We ran PBEsol on Ti4MgO8 [R-3m, no. 166] ((0001) biaxial strain, ε_∥ = +1.6%, ε_⊥ = 0) and found that its average DOS within approximately ±0.4 eV of the Fermi level is 0.336 states/eV per atom, its total energy per atom referenced to zero strain is 6.117 meV per atom and its average of the two in-plane principal stresses (tension taken as positive) is 5.718 GPa. We ran PBEsol on rutile-type WO2 (remark: doubtful) and found that its average DOS within approximately ±0.4 eV of the Fermi level is 0.266 states/eV per atom. We ran PBE on ordered Hf0.5Zr0.5WO4 [C222, no. 21] (remark: doubtful) and found that its average DOS within approximately ±0.4 eV of the Fermi level is 0.406 states/eV per atom. We ran LDA on Mo2TiWTe8 [Cm, no. 8] (biaxial ε_∥ = +1%, (100) plane) and found that its average DOS within approximately ±0.4 eV of the Fermi level is 0.422 states/eV per atom.